Computed values

1. amorphous InGaZnO4, Zn atom (bonded to 4 O; 3.52 Å from the defect) at an O vacancy holding one H (charge +1; as H on metal; the missing O was bonded to 1 In, 1 Ga and 1 Zn; nearest metals Ga at 2.0 Å, Zn at 2.0 Å, In at 2.5 Å, Zn at 3.2 Å and In at 3.4 Å): HSE06 on r2SCAN geometries (remark: such values missed their lab check; a learned potential made the glass) ⁶⁷Zn NQCC (C_Q) 26.7 MHz
2. Al3Sc in Pm-3m, F trapped at a vacancy of Al, F next to 1 Al and 2 Sc: PBEsol on rescaled r2SCAN geometries (remark: not checked against measurements) binding energy of interstitial fluorine to the vacancy excluding ZPE (positive for attraction) 1.18 eV, vacancy trap binding energy for the fluorine interstitial (attraction positive, r2SCAN ZPVE included) 1.18 eV
3. Pca2_1 HfO2 (110) slab in vacuum (7 cation layers), bulk polarization along c, pristine surfaces: r2SCAN+rVV10 (remark: not checked against measurements; the k-mesh can miss a band edge) χ (from bulk CBM, face with higher E_vac) 1.36 eV, bulk-referenced electron affinity (lower-vacuum-level side) 1.24 eV
4. bare W(110) surface, bis(tert-butylimido)bis(dimethylamido)molybdenum adsorbed on a full inhibitor layer of (dimethylamino)trimethylsilane (bound by SiMe3(NMe2) → SiC5H14N* + ½ H2; 2.0 per nm²), supercell area of 1.48 nm²: rev-vdW-DF2//r2SCAN+rVV10 (remark: not checked against measurements; its electronic state is in doubt) E_ads of the molecule (negative = bound) -0.60 eV